DFT results

## amorphous In-Ga-Zn-O (In:Ga:Zn = 2:1:1), Zn atom (bonded to 4 O; to 5 O without the defect; 3.02 Å from the defect) at interstitial H (charge -1; as a hydroxyl; nearest metals Zn at 2.4 Å, Zn at 2.4 Å, Ga at 2.8 Å, In at 2.9 Å and Ga at 3.0 Å)
HSE06 on r²SCAN geometries results
remark: such values missed their lab check; a learned potential made the glass; it may ionize in a larger cell; metals trap two of the electrons, and in HSE06 such forms are almost never as stable as charge +1
electric quadrupole interaction constant C_Q(⁶⁷Zn): -19.8 MHz

## c-Si, substitutional Pt paired with interstitial F, net spin 0 μB at charge +1 and 1 μB at charge 0, in a metastable form at charge +1
DFT-r2SCAN results
remark: this method missed its lab check
donor level (1+/0) above Ev: 0.39 eV
donor level (1+/0) below Ec: 0.38 eV